First-principles data

crystal & symmetry & case & theory & remark & result \\
\hline
NiSi & Pmmn & (010) face, 8.2 Å thick layer & GGA-PBEsol & - & mean distance to the nearest neighbour 2.307 Å; distance between the film's outermost nuclei 6.503 Å; shortest distance between two atoms 2.267 Å \\
Zn3SSe2 & P63mc & (10-10) surface, 6.9 Å film & GGA-PBE & - & mean distance to the nearest neighbour 2.356 Å; distance between the film's outermost nuclei 5.110 Å; shortest distance between two atoms 2.234 Å \\
PdAg2O2 & Immm & (010) face, 4.6 Å thick layer & r²SCAN & - & mean distance to the nearest neighbour 2.143 Å; distance between the film's outermost nuclei 2.539 Å; shortest distance between two atoms 2.039 Å \\
CuAuPtCo & Pmm2 & (110) face, 4.4 Å thick layer & GGA-PBE & doubtful: the cells may differ in a second way, such as a distortion that only some of them made, so their differences needn't come from the stated change & mean distance to the nearest neighbour 2.573 Å; shortest distance between two atoms 2.481 Å \\
Ta2O5 & Cmmm & (100) face, 9.7 Å thick layer & GGA-PBE & - & mean distance to the nearest neighbour 1.927 Å; distance between the film's outermost nuclei 8.668 Å; shortest distance between two atoms 1.857 Å \\
YGdN2 & P4/mmm & (110) face, 4.9 Å thick layer & GGA-PBEsol & - & mean distance to the nearest neighbour 2.247 Å; distance between the film's outermost nuclei 2.397 Å; shortest distance between two atoms 2.227 Å \\
PtPdSe2S2 & Pc & sheet, 1 layer & rev-vdW-DF2 & - & mean distance to the nearest neighbour 2.304 Å; height between the outermost atoms 1.447 Å; lattice constant a 5.555 Å; lattice constant b 5.704 Å \\
Al3PN2 & Cmc21 & (110) face, 10.1 Å thick layer & GGA-PBE & - & mean distance to the nearest neighbour 1.962 Å; distance between the film's outermost nuclei 9.122 Å; shortest distance between two atoms 1.807 Å \\
AgYCaGe & C2/m & (100) face, 11.0 Å thick layer & GGA-PBE & - & mean distance to the nearest neighbour 2.876 Å; distance between the film's outermost nuclei 8.660 Å; shortest distance between two atoms 2.682 Å \\
ordered AlP0.5As0.5 & R3m & (11-20) face, 3.9 Å thick layer & GGA-PBEsol & - & mean distance to the nearest neighbour 2.336 Å; distance between the film's outermost nuclei 2.576 Å; shortest distance between two atoms 2.292 Å \\
TaS2 & R-3m & 2D form, 2L & PBE+D3(BJ) & - & mean distance to the nearest neighbour 2.469 Å; height between the outermost atoms 9.049 Å; mean spacing of the layers 5.954 Å \\
δ′-Ti2N & - & (001) face, 8.9 Å thick layer & GGA-PBE & - & mean distance to the nearest neighbour 2.062 Å; distance between the film's outermost nuclei 6.898 Å; shortest distance between two atoms 2.033 Å \\
ordered Ta0.25Nb0.75C & R-3m & (11-20) face, 4.7 Å thick layer & GGA-PBEsol & - & mean distance to the nearest neighbour 2.160 Å; distance between the film's outermost nuclei 3.163 Å; shortest distance between two atoms 2.101 Å \\
Y2Sc3N5 & Immm & (010) surface, 9.3 Å film & GGA-PBEsol & - & mean distance to the nearest neighbour 2.220 Å; distance between the film's outermost nuclei 7.131 Å; shortest distance between two atoms 2.148 Å \\
CuO & P42/mmc & (101) surface, 5.1 Å film & GGA-PBE & - & mean distance to the nearest neighbour 1.873 Å; distance between the film's outermost nuclei 3.619 Å; shortest distance between two atoms 1.846 Å \\
SnTiO4 & I-4m2 & (100) face, 5.7 Å thick layer & LDA & - & mean distance to the nearest neighbour 1.903 Å; distance between the film's outermost nuclei 5.050 Å; shortest distance between two atoms 1.759 Å \\
In2Ga2AlAs5 & Imm2 & (100) surface, 6.2 Å film & GGA-PBEsol & - & mean distance to the nearest neighbour 2.502 Å; distance between the film's outermost nuclei 4.731 Å; shortest distance between two atoms 2.454 Å \\
NbMo2 & P-3m1 & (0001) surface, 14.0 Å film & GGA-PBE & - & mean distance to the nearest neighbour 2.669 Å; distance between the film's outermost nuclei 12.47 Å; shortest distance between two atoms 2.471 Å \\
Mg2PCl & P-6m2 & (11-20) surface, 9.0 Å film & r²SCAN & - & mean distance to the nearest neighbour 2.566 Å; distance between the film's outermost nuclei 7.504 Å; shortest distance between two atoms 2.533 Å \\
chalcopyrite SnZnP2 & - & (110) face, 3.9 Å thick layer & LDA & - & mean distance to the nearest neighbour 2.333 Å; distance between the film's outermost nuclei 2.535 Å; shortest distance between two atoms 2.278 Å \\
HfSnGe2 & R3m & (11-20) face, 13.0 Å thick layer & GGA-PBE & doubtful: the cells may differ in a second way, such as a distortion that only some of them made, so their differences needn't come from the stated change & mean distance to the nearest neighbour 2.733 Å; distance between the film's outermost nuclei 8.345 Å; shortest distance between two atoms 2.654 Å \\
NbTa2C3 & I4/mmm & (110) face, 8.9 Å thick layer & GGA-PBEsol & - & mean distance to the nearest neighbour 2.123 Å; distance between the film's outermost nuclei 6.801 Å; shortest distance between two atoms 2.036 Å \\
GaAlN2 & P3m1 & (11-20) surface, 6.2 Å film & LDA & - & mean distance to the nearest neighbour 1.833 Å; distance between the film's outermost nuclei 4.777 Å; shortest distance between two atoms 1.770 Å \\
B4 ZnO & - & (10-10) face, 11.4 Å thick layer & GGA-PBE & - & mean distance to the nearest neighbour 1.947 Å; distance between the film's outermost nuclei 9.487 Å; shortest distance between two atoms 1.870 Å \\